r2SCAN+rVV10 predicts that tetragonal ZrS(001) deposited on rhombohedral As(0001) has a work of interfacial separation of 0.489 J/m^2, a shortest film–substrate distance of 2.90 Å and a contact potential difference Φ(ZrS) − Φ(As) of -0.971 eV.
r2SCAN+rVV10 predicts that Pm-3m NiAl(110) on R-3m Sb(01-15), fit 3 has a work of interfacial separation of 1.20 J/m^2, a shortest film–substrate distance of 2.53 Å and a contact potential difference Φ(NiAl) − Φ(Sb) of 0.723 eV.
r2SCAN+rVV10 predicts that Fm-3m SrS(100) on Fm-3m SrO(100) has a work of interfacial separation of 0.418 J/m^2, a shortest film–substrate distance of 2.55 Å and an interfacial dipole shift of 0.261 eV.
r2SCAN+rVV10 gives β-SiB3(010) deposited on tetragonal CuGaS2(103), lattice match 2 a work of interfacial separation of 1.80 J/m^2, a shortest film–substrate distance of 1.92 Å and an interfacial dipole shift of -0.0965 eV.
r2SCAN+rVV10 gives hexagonal MoS2(0001) deposited on tetragonal Sr3Ti2O7(001) a work of interfacial separation of 0.440 J/m^2, a shortest film–substrate distance of 3.21 Å and an interfacial dipole shift of 0.745 eV.
r2SCAN+rVV10 gives MgCu2-type YPt2(110) deposited on body-centered cubic W(110), lattice match 2 a work of interfacial separation of 4.11 J/m^2, a shortest film–substrate distance of 2.47 Å and a contact potential difference Φ(YPt2) − Φ(W) of -0.394 eV.
r2SCAN+rVV10 predicts that cubic CoAl2O4(110) deposited on sulvanite-type Cu3VSe4(110) has a work of interfacial separation of 1.04 J/m^2, a shortest film–substrate distance of 1.97 Å and an interfacial dipole shift of 0.717 eV.
r2SCAN+rVV10 predicts that rhombohedral RbErO2(10-14) deposited on cubic PbSe(110) has a work of interfacial separation of 0.552 J/m^2, a shortest film–substrate distance of 2.38 Å and an interfacial dipole shift of -2.06 eV.
r2SCAN+rVV10 gives 3C-Ag(110) deposited on chalcopyrite MgGeAs2(110) (remark: this method failed a lab check: work of separation) a work of interfacial separation of 1.29 J/m^2.
r2SCAN+rVV10 predicts that 3C-Ag(110) deposited on tetragonal CdAs2(100), lattice match 3 (remark: this method failed a lab check: work of separation) has a work of interfacial separation of 1.36 J/m^2.
r2SCAN+rVV10 predicts that trigonal SnS2(0001) deposited on orthorhombic KAuO2(001) has a work of interfacial separation of 0.358 J/m^2, a shortest film–substrate distance of 3.35 Å and an interfacial dipole shift of 3.27 eV.
r2SCAN+rVV10 gives CsCl-type VTc(111) deposited on cubic SrPd2(111) a work of interfacial separation of 2.56 J/m^2, a shortest film–substrate distance of 2.46 Å and a contact potential difference Φ(VTc) − Φ(SrPd2) of 1.07 eV.
r2SCAN+rVV10 gives rhombohedral IrF3(10-14) deposited on cubic BaTe(100), lattice match 2 a work of interfacial separation of 2.16 J/m^2, a shortest film–substrate distance of 2.36 Å and an interfacial dipole shift of 2.93 eV.
r2SCAN+rVV10 predicts that cubic Mg2Si(110) deposited on cubic Na2S(110), lattice match 3 has a work of interfacial separation of 1.26 J/m^2, a shortest film–substrate distance of 2.71 Å and an interfacial dipole shift of 1.99 eV.
r2SCAN+rVV10 predicts that SiC(110) (F-43m) deposited on tetragonal SnO2(110) has a work of interfacial separation of 2.16 J/m^2, a shortest film–substrate distance of 1.43 Å and an interfacial dipole shift of -0.800 eV.
r2SCAN+rVV10 predicts that cubic TiW(110) [bcc (110)] deposited on cubic ZnTe(110) (remark: this method failed a lab check: work of separation) has a work of interfacial separation of 2.18 J/m^2.